[r2SCAN] Chevrel-phase Mo3Se4, (10-11) surface: work function = 5.30 eV